Calculated properties

compound, symmetry, case, functional, average volume per atom [Å3/atom]
monoclinic CuBOSe, "Cc, #9", under 3 GPa, PET-MAD-S 1.6 (machine-learned potential), 12.6
cubic Ca₂NiSbO₆, "Fm-3m, #225", -, PET-OMAD-S (machine-learned potential), 11.4